Simulation summary

[GGA-PBEsol] (11-20) AuIn4Sb surface (R-3m), slab thickness = 4.6 Å (remark: doubtful): average DOS within approximately ±0.2 eV of the Fermi level = 0.419 states/eV per atom
[WC] (100) MgLaCuGa2 surface (I-4m2), slab thickness = 8.5 Å: average DOS within approximately ±0.2 eV of the Fermi level = 0.469 states/eV per atom